{"compound": "TaN", "space_group": "P-6m2, hexagonal", "system": "suspended (11-20)-oriented film, 1.17 nm in thickness,, 8 atomic layers, 300 K, current along [0001], by projection on atomic spheres", "method": "DFT (r2SCAN)", "remark": "magnetic here, unlike the bulk, perhaps spuriously; functionals differ widely on its moments; another spin state competes", "G_layer/G_total (ballistic, layer 1 from the top, Ta/N) [%]": 27.7, "G_layer/G_total (ballistic, layer 2 from the top, Ta/N) [%]": 13.1, "G_layer/G_total (ballistic, layer 3 from the top, Ta/N) [%]": 5.4, "G_layer/G_total (ballistic, layer 4 from the top, Ta/N) [%]": 3.8, "G_layer/G_total (ballistic, layer 5 from the top, Ta/N) [%]": 3.7, "G_layer/G_total (ballistic, layer 6 from the top, Ta/N) [%]": 5.4}
{"compound": "an N vacancy near the interface of Si3N4 on the polar faces of GaN", "system": "6.0 Å into the GaN from interface 2, the N face, (000-1), of GaN against Si3N4, at a site bonded to 4 Ga, Fermi level at the VBM of GaN, against N2 molecules", "method": "hybrid DFT (HSE06)", "remark": "one site in one model; not checked against measurements", "defect formation energy in charge state +3 [eV]": 0.43, "defect formation energy in charge state +2 [eV]": 0.77, "defect formation energy in charge state +1 [eV]": 1.07, "defect formation energy in charge state 0 [eV]": 4.16, "defect formation energy in charge state -1 [eV]": 7.35}
{"compound": "bare Cu(111) surface", "system": "surface Cu atom (bonded to 9 Cu, and to Ga of the adsorbate; level with the adsorbate-free surface's top heavy atom; one of 3 alike) beside reacted GaCl3 (split into ClGa (on Cu) and 2 × Cl (on Cu)), coverage 1.14 per nm²", "method": "r2SCAN+rVV10", "remark": "other products may be lower", "shortest Cu-Cu bond distance [Å]": 2.46, "length of the longest copper–copper bond [Å]": 2.55, "distance from surface Cu to the bonded Ga atom of the adsorbate [Å]": 2.39}
{"compound": "non-resonant production of the Ba⁺/F⁻ ion pair by electron impact on gaseous BaF", "method": "CCSD(T)//ωB97X-D3(BJ)", "remark": "not checked against measurements", "thermodynamic threshold energy at 0 K [eV]": 7.72}
{"compound": "NiAl", "space_group": "Pm-3m, cubic", "system": "Ge substituting for Al at the (112) antiphase boundary, with a shift of 1/2[11-1]", "method": "DFT (r2SCAN)", "remark": "not checked against measurements", "segregation energy at the site closest to the fault plane (negative = bound) [eV]": -0.221}
{"compound": "clean ruthenium (0001) surface", "system": "ordered monolayer of the thiol C12H26S (R-SH → RS* + ½ H2, R = dodecyl), 3.97 molecules per nm², 1 per cell", "method": "BEEF-vdW on rev-vdW-DF2 geometries", "remark": "not checked against measurements", "grafting energy per molecule from the vapour onto the ungrafted surface (favourable when negative) [eV]": -2.48, "work function of the unfunctionalized surface [eV]": 5.23}
{"compound": "the gas-phase dissociative ionization e⁻ + CoCl2(OH2) → CoCl2 + H2O⁺ + 2 e⁻", "method": "r2SCAN-D4//ωB97X-D3(BJ)", "remark": "not checked against measurements", "thermodynamic threshold energy at 0 K [eV]": 13.03}
{"compound": "amorphous SiO2 with 4.1 OH/nm²", "system": "MoOCl4 adsorbed on a full inhibitor layer of (dimethylamino)trimethylsilane (bound by SiMe3(NMe2) + H* → SiC3H9* + C2H7N; 2.8 per nm²), 1.45 nm² cell", "method": "transition-state theory on optB88-vdW//r2SCAN+rVV10", "remark": "not checked against measurements; one patch of a glass that a learned potential made; the slab has a lower form; with estimated vibrations", "common logarithm of k_des in s⁻¹ for the molecularly adsorbed species leaving intact at 250 °C": 11.4, "common logarithm of k_des in s⁻¹ for the molecularly adsorbed species leaving intact at 400 °C": 12.6}
{"compound": "Si", "system": "Ni(Si) center, net spin 1 μB at charge -1 and 2 μB at charge -2", "method": "DFT (r2SCAN)", "remark": "the spin is unsure; one charge would lose its carrier to a band; this method missed its lab check", "(2-/1-) charge transition level above the VBM [eV]": 0.87, "(2-/1-) charge transition level below the CBM [eV]": -0.09, "lab value": "Si (Fd-3m): defect level above the valence band 0.76 eV (for Ni, acceptor, second of two levels), defect level below the conduction band 0.07 eV (for Ni, substitutional, double acceptor (-/2-), activation enthalpy, DLTS)"}
{"compound": "wurtzite ZnO", "space_group": "P63mc", "system": "interstitial Li, with the pure elements as reservoirs", "method": "r2SCAN with HSE06 band edges", "remark": "a lower state may be missing; not checked against measurements", "defect formation energy with EF halfway between the VBM and CBM [eV]": -1.68, "favored charge state for the Fermi level at the gap center [e]": 1}
{"compound": "ZrSi2 (0 1 1)", "space_group": "Cmcm, orthorhombic", "system": "outer planes as cut: Si2/Zr/Si/Si at depths of 0.0/0.5/0.7/1.1 Å, axes: 3.7 × 14.8 × 3.7 Å", "method": "optB88-vdW//rev-vdW-DF2", "remark": "not checked against measurements; the surface reconstructs far from this termination", "E_vac − EF [eV]": 4.6, "lab value": "ZrSi2 (Cmcm): work function 3.95 eV"}
{"compound": "bare m-ZrO2(-111) surface", "system": "surface Zr atom (bonded to 6 O, and to Br of the adsorbate; 1.3 Å below the adsorbate-free surface's top heavy atom) beside reacted HBr (split into Br (on Zr) and H (on O)), coverage 0.75 per nm²", "method": "r2SCAN+rVV10", "remark": "other products may be lower", "shortest Zr–O bond [Å]": 2.05, "max. Zr-O bond distance [Å]": 2.24, "distance from surface Zr to the bonded Br atom of the adsorbate [Å]": 2.76}
{"compound": "the reaction AlH2(N(CH3)2)* → AlH(N(CH3)2)* + H* on Al/Rh-terminated RhAl(110)", "method": "r2SCAN+rVV10//rev-vdW-DF2", "remark": "the same calculation in rev-vdW-DF2 missed its lab check", "activation energy from the adsorbed reactant [eV]": 0.03, "transition-state energy relative to the gas-phase reactant [eV]": -3.65}
{"compound": "gas-phase reaction SiH3N(CH3)2 → SiHN(CH3)2 + H2", "method": "r2SCAN+rVV10//PBE0-D3(BJ)", "remark": "not checked against measurements", "ΔH_298K of reaction [kJ/mol]": 156.8}
{"compound": "a-In–Ga–Zn–O with cation ratio In:Ga:Zn = 3:2:1", "system": "O atom (bonded to 3 In and 1 Ga; 2.78 Å from the defect) at an O vacancy holding one H (charge -1; as H on metal; the missing O was bonded to 3 In and 1 Ga; nearest metals Ga at 1.6 Å, In at 1.7 Å, In at 2.3 Å, In at 2.5 Å and Ga at 3.7 Å)", "method": "HSE06 on r2SCAN geometries", "remark": "such values missed their lab check; a learned potential made the glass; it may ionize in a larger cell; metals trap two of the electrons, and in HSE06 such forms are almost never as stable as charge +1", "C_Q(¹⁷O) [MHz]": 2.99}
{"compound": "F/NH-terminated β-Si3N4(0001) surface (6.0 F and 6.0 NH per nm²) after replacement of 4.0 N atoms per nm² with 3 F each", "system": "removal of one surface atom as SiF4(g), 1.50 nm² cell", "method": "HSE06//r2SCAN+rVV10", "remark": "not checked against measurements; a rebuilt layer, which a real surface needn't reach; an upper bound", "E_rem, lowest value among the sites found, any ligands sourced from the surface [eV]": 0.53}
{"compound": "solid Dy(iPr-guan)3", "system": "molecular crystal, space group P-1, 2 formula units per primitive cell", "method": "rev-vdW-DF2", "d_avg(Dy–N) [Å]": 2.383, "smallest intermolecular H–H separation [Å]": 2.18, "closest intermolecular C···H contact [Å]": 2.77, "smallest intermolecular C–C separation [Å]": 3.50}
{"compound": "Cl adsorbed on clean Ni(111), coverage 6.4 nm⁻²", "system": "0.62 nm² cell", "method": "RPBE//r2SCAN+rVV10", "remark": "its electronic state is in doubt; r2SCAN+rVV10 missed its lab check on level shifts", "WF [eV]": 5.02, "work-function difference, modified minus unmodified surface [eV]": 0.10}
{"compound": "the aqueous cleavage of the Si-Si bond of Si(OH)-Si across the dimer of a nine-atom cage cut from Si(100) and capped with H (a cluster model of silicon) by OH⁻", "system": "3 further explicit waters, etchant at 1 mol/L, direct path with no adduct", "method": "r2SCAN-D4/SMD//B3LYP-D4", "remark": "this method missed its lab check; the change with temperature is unreliable; a lower path may exist", "common logarithm of the transition-state theory (TST) rate per bond per second in 1 molar etchant at 80 °C": 2.8}
{"compound": "single Rh adatom on the Rh_0.75Bi_0.25 surface alloy on Rh(111) (alloyed in the top layer only)", "method": "DFT (PBEsol)", "remark": "the same calculation in r2SCAN+rVV10 missed its lab check on metal adatoms; the added element's arrangement is assumed", "adatom binding energy relative to the free atom (negative = bound) [eV]": -4.738}
{"compound": "freestanding (001)-oriented Hf0.5Zr0.5O2 thin film 6 cation layers thick, cut from the ferroelectric orthorhombic Pca2_1 phase", "system": "polar axis c, Hf and Zr in alternate planes, with 3 H2O taken up on each face per 26 Å² cell, faces named by its polarization as cut", "method": "PBEsol on r2SCAN+rVV10 geometries", "remark": "not checked against measurements", "energy of the parent bulk crystal relative to the bulk monoclinic (P21/c) phase [meV per cation]": 55.8}
{"compound": "clean Si(001)-(2×1) surface with a nearby C atom in the nearest equivalent top site without a bond to the reaction site", "system": "reaction SiH2Cl2(g) → SiHCl2* + H* (dissociative adsorption) at the two atoms of one dimer (bare Si and bare Si), 2.36 nm² cell", "method": "r2SCAN+rVV10", "remark": "this method missed its lab check on barriers", "barrier height referenced to the adsorbed state [eV]": 0.19, "energy of the transition state above the separated reactants [eV]": -0.26, "barrier for the reverse reaction [eV]": 2.23, "effective energy barrier (largest climb from any state to any later state on the path) [eV]": 0.19}
{"compound": "bare Mo(110) versus amorphous HfO2 with 6.7 OH per nm²", "system": "initial uptake of tetrakis(dimethylamido)hafnium after the inhibitor pyridine (100 Pa; a full layer wherever it stays), precursor at 10 Pa", "method": "transition-state theory on rev-vdW-DF2//r2SCAN+rVV10 (no better than guessing on published processes)", "remark": "this method missed its lab check on sticking probabilities; first steps on ideal surfaces, not a film's selectivity; one patch of a glass that a learned potential made; this approach missed its lab check on selectivity", "log10 of the uptake selectivity for Mo(110) over HfO2 (ratio of rates) at 150 °C": -28.1, "log10 of the uptake selectivity for Mo(110) over HfO2 (ratio of rates) at 250 °C": -24.7, "log10 of the uptake selectivity for Mo(110) over HfO2 (ratio of rates) at 350 °C": -22.1}
{"compound": "NH2 adsorbed on W(110), with half a layer of O in threefold hollows (2×1)", "system": "coverage 0.88 per nm², intact", "method": "r2SCAN+rVV10", "E_def(surface) [eV]": 0.20, "deformation energy of the adsorbate [eV]": 0.02, "interaction energy (E_int) of the distorted fragments, adsorbate and surface [eV]": -3.91, "E_ads,nl (nonlocal dispersion part of the adsorption energy) [eV]": -0.19, "zero-point energy change upon adsorption (ΔZPE) [eV]": 0.21, "highest harmonic wavenumber of the adsorbate [cm^-1]": 3501}
{"compound": "SrAg", "space_group": "Pnma, orthorhombic", "system": "r2SCAN structure, axes b < c < a", "method": "DFT (r2SCAN)", "ballistic conductance per unit area across the (001) plane [×10¹⁵ S/m²]": 0.272, "ballistic conductance per unit area across the (100) plane [×10¹⁵ S/m²]": 0.333, "ballistic conductance per unit area across the (010) plane [×10¹⁵ S/m²]": 0.362, "ballistic conductance per unit area across the (110) plane [×10¹⁵ S/m²]": 0.385, "ballistic conductance per unit area across the (101) plane [×10¹⁵ S/m²]": 0.282, "ballistic conductance per unit area across the (011) plane [×10¹⁵ S/m²]": 0.341}
{"compound": "a-Ga-Zn-O (cation ratio Ga:Zn = 1:2)", "system": "Zn atom (bonded to 3 O and 1 H; to 4 O without the defect; 1.87 Å from the defect) at an O vacancy holding two H (charge +2; as one H on metal and a hydroxyl; the missing O was bonded to 1 Ga and 3 Zn; nearest metals Ga at 1.9 Å, Zn at 1.9 Å, Zn at 2.1 Å, Zn at 2.8 Å and Zn at 3.3 Å)", "method": "LAK on r2SCAN geometries", "remark": "such values missed their lab check; a learned potential made the glass", "⁶⁷Zn quadrupolar coupling constant C_Q [MHz]": 42.2}
{"compound": "gas-phase ion-pair dissociation e⁻ + TeCl(NCO) → Te(NCO)⁺ + Cl⁻ + e⁻", "method": "ωB97M-V//ωB97X-D3(BJ)", "remark": "not checked against measurements", "thermodynamic threshold energy at 0 K [eV]": 7.69}
{"compound": "perovskite GdScO3", "system": "(001) film at +1% biaxial strain, space group P21/m, pseudocubic axes a ≤ b, single domain at 0 K and fixed strain", "method": "DFT (PBEsol)", "remark": "not checked against measurements", "smallest principal static dielectric constant εs,min": 22.4, "second-largest principal static dielectric constant": 27.2, "largest principal static dielectric constant": 30.3}
{"compound": "gaseous Zr(NMe2)(OH)2", "system": "name: (dimethylamido)dihydroxozirconium", "method": "ωB97X-D3(BJ)", "Hirshfeld charge of the zirconium atom [e]": 0.60, "Hirshfeld group charge q(NMe₂) [e]": -0.14, "Hirshfeld charge on each OH ligand [e]": -0.23, "Hirshfeld Nα − Nβ for the Zr atom": 0.96, "Hirshfeld spin population on the dimethylamido ligand": 0.01, "Hirshfeld spin density on each hydroxide ligand": 0.01}
{"compound": "otherwise H-covered Ge(001)-2×1", "system": "band of the rock of GeH3 bonded to Ge (2 modes per cell) at the reacting site before the step GeH3* → GeH* + H2(g) (at the two atoms of one dimer (Ge-GeH3 and Ge-H)), 2.6 nm² cell", "method": "DFT (PBEsol)", "remark": "not checked against measurements; rough, from few k-points", "IIR per cell (in-plane, x + y) [km/mol]": 37}
{"compound": "orthorhombic antipolar polymorph of HfO2 with Pbca symmetry", "system": "clamped to the polar phase's (001) plane at +3% biaxial strain, in its own lowest orientation", "method": "DFT (r2SCAN)", "remark": "not checked against measurements", "energy above the polar Pca2_1 film [meV per formula unit]": -20.3}
{"compound": "gas-phase reaction AlBr3(PH3) → AlBr3 + PH3", "method": "r2SCAN-D4//PBE0-D3(BJ)", "remark": "this method missed its lab check", "bond strength as the dissociation enthalpy at T = 298 K [kJ/mol]": 78.2}